LAK on r2SCAN geometries gives an In atom (bonded to 6 O; 3.94 Å from the defect) at interstitial H (charge -1; as H on metal; nearest metals Zn at 1.6 Å, Zn at 1.8 Å, In at 2.7 Å, In at 2.7 Å and Zn at 3.2 Å) in amorphous InGaZnO4 (remark: such values missed their lab check, which had only other elements; a learned potential made the glass; usually not the lowest form at this charge; includes a lasting rearrangement of the glass) a quadrupole coupling C_Q of ¹¹⁵In of -113 MHz.